Simulation summary

Formula & Space group & Case & Functional & Computed band gap [eV] \\
\hline
hexagonal CaNi$_{3}$Al$_{2}$ & P6/mmm, hexagonal & at 8 GPa & LAK & 0.00 \\
rhombohedral Ti$_{2}$Ru$_{3}$P$_{2}$ & R3m, rhombohedral & - & hybrid DFT (HSE06) & 1.10 \\
cubic MgTiIrGa & F$\bar{4}$3m, cubic & on the lattice of MgTiIrAl & B3LYP & 1.96 \\
Zr2Se & P4/nmm & - & vdW-DF3-opt1 & 0.00 \\